crystal & space group & functional & result \\
\hline
HfTaMo2 & P4/mmm, No. 123 & PBEsol & elastic constant C13 149.7 GPa; elastic constant C33 289.4 GPa; elastic constant C44 39.39 GPa; Drude plasma energy (mean over directions) 7.661 eV; Drude plasma energy (in the basal plane) 7.696 eV; Drude plasma energy (along c) 7.591 eV \\
D022 MoNi3 & I4/mmm & PBEsol & elastic constant C13 204.8 GPa; elastic constant C33 363.4 GPa; elastic constant C44 152.4 GPa; Drude plasma energy (mean over directions) 4.485 eV; Drude plasma energy (in the basal plane) 5.202 eV; resistivity times mean free path, ρλ (mean over directions) 8.630 10⁻¹⁶ Ω m² \\